| Crystal | Case | Theory | Remark | kt^2 [%] |
|---|---|---|---|---|
| wurtzite GaN with Ca on 16.7% of the cation sites and Si on 16.7% of the cation sites | (0001) film at -2% biaxial strain, one quasi-random Ga32Ca8Si8N48 cell | LDA | not checked against measurements; functionals disagree widely | 0.8 |
| wurtzite GaN alloyed with Mg and Ta at 16.7% and 8.33% of the cation sites, respectively | unstressed, disorder represented by a single Ga36Mg8Ta4N48 quasirandom cell | r²SCAN | not checked against measurements | 3.0 |
| wurtzite GaN alloyed with Ca and Hf at 25% and 25% of the cation sites, respectively | unstressed, disorder represented by a single Ga24Ca12Hf12N48 quasirandom cell | HSE06 | not checked against measurements | 15.1 |
| Lu-substituted wurtzite GaN (33.3% cation-site substitution) | (0001) film, equibiaxial strain -1%, one SQS realization, cell contents Ga32Lu16N48 | r2SCAN+rVV10 | not checked against measurements | 7.3 |
| wurtzite AlN alloyed with B and La at 12.5% and 12.5% of the cation sites, respectively | unstressed, disorder represented by a single Al36B6La6N48 quasirandom cell | r²SCAN | the same calculation in r2SCAN+rVV10 missed its lab check | 6.8 |
| Sc-substituted wurtzite AlN (25% cation-site substitution) | (0001) film, equibiaxial strain +1%, one SQS realization, cell contents Al36Sc12N48 | LDA | the same calculation in r2SCAN+rVV10 missed its lab check | 25.5 |
| Mg-doped wurtzite AlN with 18.8% cation substitution and compensating N vacancies on 6.25% of N sites | unstressed, disorder represented by a single Al39Mg9N45 quasirandom cell | HSE06 | the same calculation in r2SCAN+rVV10 missed its lab check | 14.2 |
| wurtzite AlN alloyed with Sr and Si at 4.17% and 4.17% of the cation sites, respectively | unstressed, disorder represented by a single Al44Sr2Si2N48 quasirandom cell | r²SCAN | the same calculation in r2SCAN+rVV10 missed its lab check | 6.0 |
| B-substituted wurtzite Al0.67Sc0.33N (2.08% cation-site substitution) | unstressed, disorder represented by a single Al31Sc16BN48 quasirandom cell | LDA | the same calculation in r2SCAN+rVV10 missed its lab check | 27.0 |
| wurtzite ZnO alloyed with Li and B at 16.7% and 16.7% of the cation sites, respectively | unstressed, disorder represented by a single Zn32Li8B8O48 quasirandom cell | HSE06 | not checked against measurements | 8.0 |
| wurtzite GaN with Nd on 4.17% of the cation sites | stress-free, one quasi-random Ga46Nd2N48 cell | r²SCAN | not checked against measurements | 1.7 |
| wurtzite-structure Zn0.67Mg0.33O with 2.08% cation-site occupancy by hafnium and 2.08% charge-compensating metal-site vacancies | unstressed, disorder represented by a single Zn30Mg16HfO48 quasirandom cell | HSE06 | not checked against measurements | 16.9 |
| wurtzite AlN alloyed with Mg and V at 8.33% and 4.17% of the cation sites, respectively | unstressed, disorder represented by a single Al42Mg4V2N48 quasirandom cell | r²SCAN | the same calculation in r2SCAN+rVV10 missed its lab check | 7.0 |
| wurtzite AlN with Ca on 8.33% of the cation sites and O on 8.33% of the anion sites | unstressed, disorder represented by a single Al44Ca4N44O4 quasirandom cell | PBEsol | the same calculation in r2SCAN+rVV10 missed its lab check | 10.1 |
| wurtzite GaN with Zn on 12.5% of the cation sites and Zr on 12.5% of the cation sites | stress-free, one quasi-random Ga36Zn6Zr6N48 cell | HSE06 | not checked against measurements | 6.5 |
| wurtzite AlN doped with O (6.25% of anion sites), charge-compensated by cation vacancies (2.08% of cation sites) | Al47N45O3 cell, film with (0001) orientation at -2% equibiaxial strain | r2SCAN+rVV10 | this method missed its lab check | 3.8 |